Simulation summary

formula & symmetry & system & theory & distance between Si and its 4 nearest Al neighbours [Å] & spring constant along the Si–Al axis for each of the 4 nearest Al atoms [eV/Å²] \\
\hline
zinc-blende AlP & F-43m & Si on P's site, charge -1 & PBEsol & 2.38 & 8.0 \\